{"formula": "Co3AgAu2Sb6", "sg": "R-3, no. 148", "xc": "HSE06 hybrid DFT", "DOS within ~0.4 eV of EF [states/eV per atom]": 0.433}
{"formula": "Cr3PtN", "sg": "P-4m2, no. 115", "xc": "HSE06 hybrid DFT", "DOS within ~0.4 eV of EF [states/eV per atom]": 0.373, "maximum spin magnetic moment on a single atom [μB]": 2.614}
{"formula": "Co10NiPtAl4", "sg": "Imm2, no. 44", "case": "ε_[100] = -4.5%, uniaxial", "xc": "WC", "DOS within ~0.4 eV of EF [states/eV per atom]": 1.153, "spin polarization P close to the Fermi level [%]": -60.77, "maximum spin magnetic moment on a single atom [μB]": 1.363}
{"formula": "Cd3Hg3Se5Te", "sg": "C2/m", "case": "on the lattice of Zn3Hg3Se5Te", "xc": "BLYP", "DOS within ~0.4 eV of EF [states/eV per atom]": 0.324}
{"formula": "AlBNSb", "sg": "P3m1", "xc": "optB88-vdW", "DOS within ~0.4 eV of EF [states/eV per atom]": 0.242}
{"formula": "Ti5Co2", "sg": "C2/c, no. 15", "case": "ε_[010] = -2%, uniaxial", "xc": "r2SCAN meta-GGA", "remark": "doubtful: the average over energy may be far from the value at the Fermi level itself, and can even change the other way", "DOS within ~0.4 eV of EF [states/eV per atom]": 0.867}
{"formula": "BaSrNi2Rh4In8", "sg": "P2/m", "case": "on the lattice of BaSrIr2Rh4In8", "xc": "HISS+SOC", "DOS within ~0.4 eV of EF [states/eV per atom]": 0.414}
{"formula": "Ge6Si5C5", "sg": "Cm, no. 8", "xc": "WC", "DOS within ~0.4 eV of EF [states/eV per atom]": 0.230}
{"formula": "Hf3Co2Ru2Si5", "sg": "Pmm2, no. 25", "case": "keeping the Hf3Co2Ni2Si5 lattice", "xc": "DFT (PBEsol)", "DOS within ~0.4 eV of EF [states/eV per atom]": 0.469}
{"formula": "ordered TiNiSi0.5Ge0.5", "sg": "P21/m, no. 11", "case": "external pressure of 8 GPa", "xc": "r2SCAN+SOC", "remark": "doubtful: the average over energy may be far from the value at the Fermi level itself, and can even change the other way", "DOS within ~0.4 eV of EF [states/eV per atom]": 0.450}
{"formula": "Mn3Co4Al", "sg": "Cmmm", "case": "Cmmm order with 33% unlike pairs", "xc": "DFT (PBEsol)", "DOS within ~0.4 eV of EF [states/eV per atom]": 0.691, "spin polarization P close to the Fermi level [%]": 73.03, "maximum spin magnetic moment on a single atom [μB]": 2.690, "energy relative to the ordered I4/mmm structure [meV per atom]": 12.59}
{"formula": "RuIn2", "sg": "P4/mmm, no. 123", "xc": "r2SCAN+rVV10", "DOS within ~0.4 eV of EF [states/eV per atom]": 0.455}